DFT results

Q: What does PET-OMAD-S (machine-learned potential) give for Lu2Te3 [R-3]?
A: The ΔE_f is -1.11 eV atom⁻¹.

Q: What does GGA-PBEsol give for Ca2Ru3O8 [C2/m] (remark: doubtful)?
A: The ΔE_f is -1.68 eV atom⁻¹.

Task: estimate the r²SCAN result for NiAu5Cu6 [Cmmm].
Answer: ΔE_f -0.03 eV atom⁻¹

Q: What does LDA give for Sc2ZrCoCu2Al3 [Amm2] (remark: doubtful: it includes the strain energy of another functional's geometry)?
A: The ΔE_f is -0.49 eV atom⁻¹.

Q: What does HSE give for Hf3NbC2Si2 [P3m1] (remark: doubtful: it includes the strain energy of another functional's geometry)?
A: The ΔE_f is -0.80 eV atom⁻¹.

Measurements on NbNi3 (δ) find a formation enthalpy of -130 kJ/mol.
Q: What does HSE give for NbNi3 [P6_3/mmc] (remark: doubtful: it includes the strain energy of another functional's geometry)?
A: The ΔE_f is -0.21 eV atom⁻¹.

Task: estimate the r2SCAN+D3(BJ)-ATM result for In5GaSe3S3 [Cm].
Answer: ΔE_f -0.70 eV atom⁻¹

Q: What does HSE give for Hg3ZnSe2Te2 [R3m] (remark: doubtful: it includes the strain energy of another functional's geometry)?
A: The ΔE_f is -0.37 eV atom⁻¹.

Q: What does r²SCAN give for AgPdAuSn4 [P2/m]?
A: The ΔE_f is -0.15 eV atom⁻¹.

Q: What does SOGGA give for Ni8Cu [I4/mmm] (remark: doubtful: it includes the strain energy of another functional's geometry)?
A: The ΔE_f is 0.03 eV atom⁻¹.

Task: estimate the BEEF-vdW result for Ca3In3Sn2 [Cmcm] (remark: doubtful: it includes the strain energy of another functional's geometry).
Answer: ΔE_f -0.39 eV atom⁻¹

Q: What does GGA-PBEsol give for PdAgSn2 [P-3m1]?
A: The ΔE_f is -0.28 eV atom⁻¹.

Task: estimate the HSE result for LaP2 [Cc] (remark: doubtful: it includes the strain energy of another functional's geometry).
Answer: ΔE_f -1.25 eV atom⁻¹

Q: What does r2SCAN+rVV10 give for Rh5NiAl4 [P4/mmm] (remark: doubtful: it includes the strain energy of another functional's geometry)?
A: The ΔE_f is -0.92 eV atom⁻¹.

Q: What does MACE-MPA-0 (machine-learned potential) give for Cs2PbZn2S4 [C2/m]?
A: The ΔE_f is -0.89 eV atom⁻¹.

Task: estimate the r²SCAN result for HfZrN [P3m1].
Answer: ΔE_f -1.36 eV atom⁻¹